Computed values

* isolated Zr adatom at the B-type step (triangular microfacet) on Rh(111): r²SCAN+rVV10 (remark: the slab's magnetism may be an artefact) step-foot site energy referenced to the terrace -0.814 eV
* single cobalt adatom at a close-packed step of Ag(100): r²SCAN+rVV10 step-foot site energy referenced to the terrace -0.378 eV
* isolated Au adatom at the B-type step (triangular microfacet) on Co(0001): RPBE step-foot site energy referenced to the terrace -0.347 eV
* single cobalt adatom at a close-packed step of Ir(100): RPBE step-foot site energy referenced to the terrace -0.199 eV
* single chromium adatom at a close-packed step of Ni(100): r²SCAN+rVV10 step-foot site energy referenced to the terrace -0.431 eV
* single adatom of Zr at a step of type A (square microfacet) on Pd(111): r²SCAN+rVV10 (remark: the adatom is metastable, as it's lower once it enters or rearranges the surface; the program warned about an electronic state; the slab's magnetism may be an artefact) step-foot site energy referenced to the terrace -1.385 eV
* single bismuth adatom at a close-packed step of Al(100): RPBE step-foot site energy referenced to the terrace 0.021 eV
* single adatom of Pt at a step of type A (square microfacet) on Mg(0001): PBEsol (remark: the adatom is metastable, as it's lower once it enters or rearranges the surface) step-foot site energy referenced to the terrace -1.195 eV